DFT results

[r²SCAN] SrCdO2 (Fd-3m, cubic): net magnetic moment = 0.00 μB per atom
[Ziman's formula (on r2SCAN's electron-phonon coupling, with PBEsol's spin-orbit correction)] Hf2B2N (R-3m, rhombohedral): rise of the phonon-limited resistivity with temperature at 300 K in r2SCAN, with any correction for spin-orbit coupling = 0.453 % per K
[r2SCANh, of the electrons alone, at long wavelengths] La(N3)F2 (P21/m, monoclinic): birefringence = 0.354, refractive index = 1.626
[r²SCAN] MgTi(PO4)2(112) surface (C2/m, monoclinic): surface energy = 0.68 J/m²